the gas-phase dissociative electron attachment e⁻ + GeHF2Cl → GeHFCl⁻ + F was studied in CCSD(T)//ωB97X-D3(BJ) (remark: not checked against measurements), where its thermochemical threshold energy at 0 K equals 2.64 eV.

the gas-phase dissociative ionization e⁻ + ZrOF2 → ZrOF + F⁺ + 2 e⁻ was studied in ωB97M-V//ωB97X-D3(BJ) (remark: not checked against measurements), where its thermochemical threshold energy at 0 K equals 24.00 eV.

Within PBE0-D3(BJ)//ωB97X-D3(BJ), the gas-phase dissociative ionization e⁻ + AlMe(NH2) → AlMe + NH2⁺ + 2 e⁻ (remark: not checked against measurements) is found to have a thermochemical threshold energy at 0 K of 14.12 eV.

Within ωB97M-V//ωB97X-D3(BJ), the gas-phase dissociative ionization e⁻ + Si(iPr)Cl2 → SiCl2 + iPr⁺ + 2 e⁻ (remark: not checked against measurements) is found to have a thermochemical threshold energy at 0 K of 8.85 eV.